Computed values

The H_i-Sc_Hf complex in HfZrO4 (HZO) [Pc, #7] (polar orthorhombic phase, Hf and Zr in alternate (001) planes, charge +1, spin 1/2, about C1 symmetry, nucleus: O with 1 Hf at 2.03 Å, 1 Sc at 2.11 Å and 1 Zr at 2.16 Å, 2.65 Å from the atom with the most spin) was studied in r2SCAN on HSE06 geometries, where its net spin on the atom (in its Voronoi cell) equals 0.084 electrons. Within r2SCAN on HSE06 geometries, the Ta_Hf-Mg_Hf complex in monoclinic hafnium oxide [P21/c, #14] (charge -2, spin 1/2, about C1 symmetry, nucleus: Hf with 7 O at 2.06 to 2.24 Å, 3.44 Å from the atom with the most spin) is found to have a net spin on the atom (in its Voronoi cell) of 0.015 electrons. Within r2SCAN on HSE06 geometries, the V_N-Hf_Si complex in β-silicon nitride [P63/m, #176] (charge 0, spin 1/2, on the N site with 3 Si at a mean 1.73 Å, about Cs symmetry, nucleus: Si with 3 N at 1.72 to 1.79 Å, 2.66 Å from the atom with the most spin) is found to have a net spin on the atom (in its Voronoi cell) of 0.199 electrons. Within PBEsol on HSE06 geometries, the Ta_Zr-N_O complex in baddeleyite (zirconia) (charge -1, spin 1/2, on the O site with 4 Zr at a mean 2.21 Å, about C1 symmetry, nucleus: Zr with 6 O at 2.07 to 2.32 Å and 1 N at 2.19 Å, 3.26 Å from the atom with the most spin) is found to have a net spin on the atom (in its Voronoi cell) of 0.080 electrons. Within r2SCAN on HSE06 geometries, the O_i-Ti_Si complex in 4H-silicon carbide (4H polytype, charge -1, spin 1/2, on the quasi-cubic site of Si, about Cs symmetry, nucleus: C with 4 Si at 1.86 to 1.90 Å, 4.68 Å from the atom with the most spin, mean of 2 alike) (remark: this charge is never the stable one; sensitive to the k-mesh) is found to have a net spin on the atom (in its Voronoi cell) of 0.011 electrons. The point defect In_Sn in rutile tin dioxide [P42/mnm, #136] (charge +1, spin 1, about C2v symmetry, nucleus: Sn with 6 O at 2.04 to 2.07 Å, 4.76 Å from the atom with the most spin, mean of 2 alike) was studied in DD-PBE0 on HSE06 geometries, where its net spin on the atom (in its Voronoi cell) equals 0.000 electrons. The H_i-Ti_Al complex in wurtzite aluminum nitride (charge -1, spin 1/2, about Cs symmetry, nucleus: Al with 4 N at 1.83 to 1.91 Å, 3.17 Å from the atom with the most spin, mean of 2 alike) was studied in HSE, where its net spin on the atom (in its Voronoi cell) equals 0.005 electrons, its net s spin on the atom (in its PAW sphere) equals 0.003 electrons and its net p spin on the atom (in its PAW sphere) equals 0.003 electrons. Interstitial Ir in alpha-Al2O3 [R-3c] (charge 0, spin 1/2, about C1 symmetry, nucleus: Al with 5 O at 1.80 to 2.02 Å, 2.4 Å from the atom with the most spin) was studied in r2SCAN on HSE06 geometries (remark: this charge is never the stable one), where its net spin on the atom (in its Voronoi cell) equals -0.010 electrons. Nb on Ga's site in zinc-blende GaP [F-43m] (charge +1, spin 1/2, about D2d symmetry, nucleus: Ga with 4 P at 2.35 to 2.38 Å, 3.91 Å from the atom with the most spin, mean of 8 alike) was studied in HSE, where its net spin on the atom (in its Voronoi cell) equals 0.014 electrons, its net s spin on the atom (in its PAW sphere) equals 0.006 electrons and its net p spin on the atom (in its PAW sphere) equals 0.010 electrons. Within HSE, the point defect Co_Hf in hafnon (hafnium silicate) (charge 0, spin 5/2, about Cs symmetry, nucleus: Co with 6 O at 1.98 to 2.12 Å, part of the defect and with the most spin) is found to have a net spin on the atom (in its Voronoi cell) of 3.252 electrons, a net p spin on the atom (in its PAW sphere) of 0.003 electrons and a net d spin on the atom (in its PAW sphere) of 3.217 electrons. Within HSE, the S_C-B_C complex in diamond (carbon) (charge 0, spin 1/2, about Cs symmetry, nucleus: S with 3 C at 1.70 to 1.76 Å and 1 B at 1.72 Å, part of the defect and with the most spin) is found to have a net spin on the atom (in its Voronoi cell) of 0.345 electrons, a net s spin on the atom (in its PAW sphere) of 0.018 electrons, a net p spin on the atom (in its PAW sphere) of 0.142 electrons and a net d spin on the atom (in its PAW sphere) of 0.118 electrons. Within PBEsol on HSE06 geometries, the point defect Pd_Ti in tetragonal strontium titanate [I4/mcm, #140] (charge -1, spin 1/2, about C1 symmetry, nucleus: Ti with 6 O at 1.80 to 2.06 Å, 3.91 Å from the atom with the most spin) (remark: some of the distortion may be the host's own) is found to have a net spin on the atom (in its Voronoi cell) of 0.040 electrons.